Calculated properties

| Formula | Symmetry | System | Functional | Remark | Result |
|---|---|---|---|---|---|
| ferroelectric orthorhombic hafnium(IV) oxide | - | Ru in an interstitial position (Ru_i) | r²SCAN with HSE06 band edges | a lower state may be missing; such peaks were too low in GaN | emission peak energy for radiative hole capture in charge state 0 2.45 eV |
| trigonal yttrium oxide fluoride | - | Mg on the Y site (Mg_Y) | r²SCAN with HSE06 band edges | such peaks were too low in GaN; this method missed its lab check on levels | luminescence band maximum for radiative capture of an electron by the defect with charge 0 3.59 eV |
| B-ditantalum pentoxide | C2/c | Ag on the Ta site (Ag_Ta) | r²SCAN with HSE06 band edges | such peaks were too low in GaN | luminescence band maximum for radiative capture of an electron by the defect with charge -2 1.58 eV |
| IGZO | R3m | Re on the In site (Re_In) | r²SCAN with HSE06 band edges | such peaks were too low in GaN | luminescence band maximum for radiative capture of an electron by the defect with charge +2 0.76 eV |
| HfZrO4 | Cmmm | Ga on Zr's site | r²SCAN with HSE06 band edges + a polaron self-interaction correction | such peaks were too low in GaN; this method missed its lab check on levels | luminescence band maximum for radiative capture of an electron by the defect with charge 0 3.22 eV |
| rhombohedral moly disulfide | - | Al in an interstitial position (Al_i) | r²SCAN+rVV10 with HSE06 band edges | a lower state may be missing; such peaks were too low in GaN | luminescence band maximum for radiative capture of an electron by the defect with charge +2 0.88 eV |
| carbon | Fd-3m | O on a lattice site (O_C) | r²SCAN with HSE06 band edges | a lower state may be missing; such peaks were too low in GaN | luminescence band maximum for radiative capture of an electron by the defect with charge +1 2.02 eV |
| rutile titanium(IV) oxide | P42/mnm | Sr on the Ti site (Sr_Ti) | r²SCAN with HSE06 band edges + a polaron self-interaction correction | a charge may not be stable; such peaks were too low in GaN | luminescence band maximum for radiative capture of an electron by the defect with charge -1 2.09 eV |
| rutile germanium(IV) oxide | P42/mnm | Si in an interstitial position (Si_i) | r²SCAN with HSE06 band edges | a lower state may be missing; an unsure finite-size correction; such peaks were too low in GaN | emission peak energy for radiative hole capture in charge state +2 0.88 eV |
| cuprite red copper oxide | - | Fe on the Cu site (Fe_Cu) | r²SCAN with HSE06 band edges | such peaks were too low in GaN; this method missed its lab check on levels | emission peak energy for radiative hole capture in charge state 0 1.00 eV |
| alpha-calcium difluoride | - | Mg in an interstitial position (Mg_i) | r²SCAN with HSE06 band edges | a lower state may be missing; the guest may have taken a host atom's site; the carriers may be the host's own; such peaks were too low in GaN | emission peak energy for radiative hole capture in charge state 0 6.11 eV |
| Al7BN8 | Cm | In on the B site (In_B), ordered alloy | r²SCAN with HSE06 band edges | the carriers may be the host's own; a charge may not be stable; such peaks were too low in GaN | emission peak energy for radiative hole capture in charge state -2 2.59 eV |
| β-trisilicon tetranitride | P63/m | Gd on the Si site (Gd_Si) | r²SCAN with HSE06 band edges | such peaks were too low in GaN; this method missed its lab check on levels | luminescence band maximum for radiative capture of an electron by the defect with charge 0 2.85 eV |
| B3 aluminium antimonide | - | Na on the Al site (Na_Al) | r²SCAN+rVV10 with HSE06 band edges | such peaks were too low in GaN | emission peak energy for radiative hole capture in charge state -2 0.72 eV |
| rutile tin(IV) oxide | - | Se on the O site (Se_O) | r²SCAN with HSE06 band edges | such peaks were too low in GaN | emission peak energy for radiative hole capture in charge state 0 0.87 eV |
| zircon-type hafnium(IV) silicate | - | Sn on the Hf site (Sn_Hf) | r²SCAN with HSE06 band edges | such peaks were too low in GaN | emission peak energy for radiative hole capture in charge state -2 3.90 eV |
| Al7InN8 | Cm | Fe on the Al site (Fe_Al), ordered alloy, Wyckoff position 2a, coordinated by 4 N at an average distance of 1.91 Å | r²SCAN with HSE06 band edges | such peaks were too low in GaN; this method missed its lab check on levels | emission peak energy for radiative hole capture in charge state -1 2.75 eV |
| tetragonal lead(II) titanate | - | Cr in an interstitial position (Cr_i) | r²SCAN with HSE06 band edges | a lower state may be missing; such peaks were too low in GaN | luminescence band maximum for radiative capture of an electron by the defect with charge +3 1.73 eV |
| ferroelectric lithium metatantalate | - | Ga on the Ta site (Ga_Ta) | r²SCAN with HSE06 band edges | such peaks were too low in GaN | luminescence band maximum for radiative capture of an electron by the defect with charge +3 2.38 eV |
| ferroelectric LiNbO3 | R3c | W on Nb's site | r²SCAN with HSE06 band edges | such peaks were too low in GaN | emission peak energy for radiative hole capture in charge state 0 3.60 eV |
| zinc-blende ZnSe | F-43m | interstitial Mo | r²SCAN with HSE06 band edges | a lower state may be missing; such peaks were too low in GaN | emission peak energy for radiative hole capture in charge state +1 1.01 eV |
| 2H-tungsten(IV) sulfide | P63/mmc | Ca on the W site (Ca_W) | r²SCAN+rVV10 with HSE06 band edges | such peaks were too low in GaN | emission peak energy for radiative hole capture in charge state -2 0.78 eV |
| beta-Ga2O3 | C2/m | Rh on Ga's site, on the 4i site with 6 O neighbours at a mean 2.00 Å | r²SCAN with HSE06 band edges | such peaks were too low in GaN | luminescence band maximum for radiative capture of an electron by the defect with charge +1 1.68 eV |
| ScAl7N8 | Cm | Ru on Al's site, an ordered alloy, on the 2a site with 4 N neighbours at a mean 1.91 Å | r²SCAN with HSE06 band edges | such peaks were too low in GaN | emission peak energy for radiative hole capture in charge state 0 2.00 eV |
| ZrO2 | P42/nmc | Nb on Zr's site | r²SCAN with HSE06 band edges | such peaks were too low in GaN; this method missed its lab check on levels | emission peak energy for radiative hole capture in charge state 0 3.28 eV |
| α-aluminum(III) oxide | R-3c | F in an interstitial position (F_i) | r²SCAN with HSE06 band edges | a lower state may be missing; such peaks were too low in GaN | luminescence band maximum for radiative capture of an electron by the defect with charge 0 3.14 eV |
| wurtzite AlN | P63mc | K on Al's site | r²SCAN with HSE06 band edges + a polaron self-interaction correction | such peaks were too low in GaN | luminescence band maximum for radiative capture of an electron by the defect with charge -1 2.23 eV |
| 2H-molybdenum(IV) selenide | - | F on the Se site (F_Se) | r²SCAN+rVV10 with HSE06 band edges | such peaks were too low in GaN; this method missed its lab check on levels | emission peak energy for radiative hole capture in charge state 0 0.42 eV |
| YAG (Y3Al5O12) | Ia-3d | Sb on Y's site | r²SCAN with HSE06 band edges | a charge may not be stable; such peaks were too low in GaN | luminescence band maximum for radiative capture of an electron by the defect with charge +1 2.73 eV |
| MgO | Fm-3m | Bi on Mg's site | r²SCAN with HSE06 band edges | an unsure finite-size correction; such peaks were too low in GaN | luminescence band maximum for radiative capture of an electron by the defect with charge +2 3.77 eV |
| AlAs4In3 | P-43m | Ta on the Al site (Ta_Al), ordered alloy | r²SCAN+rVV10 with HSE06 band edges | such peaks were too low in GaN | emission peak energy for radiative hole capture in charge state +1 0.41 eV |
| CuAu-ordered AlAs2Ga | - | P in an interstitial position (P_i), ordered alloy | r²SCAN with HSE06 band edges | a lower state may be missing; a charge may not be stable; such peaks were too low in GaN | luminescence band maximum for radiative capture of an electron by the defect with charge 0 0.82 eV |